MgSrGe2O6 in C2/c, temp. 600 K; r2SCAN meta-GGA; lattice thermal conductivity: 2.8 W/(m·K); phonon thermal conductivity of the isotopically pure crystal: 2.8 W/(m·K); κ_L at 100 nm grain size: 2.3 W/(m·K); phonon thermal diffusivity D_ph: 0.94 mm²/s; constant-volume heat capacity: 3.02 MJ/(m³ K); anharmonic phonon linewidth as a percentage of phonon frequency (weighted by heat capacity): 3.7